First-principles data

Crystal & Case & Theory & Remark & Transition-state energy referenced to the vapour-phase reactant [eV] \\
\hline
SiH$_4$* decomposition to SiH$_3$* and H* on the (0001) face of ruthenium carrying 1.9 acetylacetonate groups per square nanometer & 1.59 nm² cell, acac: acetylacetonate & r²SCAN+rVV10//rev-vdW-DF2 & the same calculation in rev-vdW-DF2 missed its lab check on clean surfaces' barriers & -2.99 \\
the reaction MoOCl4* → MoCl4* + O* on Mo(110) precovered with 8.0 Cl per nm² & 1.12 nm² cell & RPBE//rev-vdW-DF2 & the layer rearranges into a higher form than its reference, and a lower one may exist; any barrier to entering the layer is left out & 0.88 \\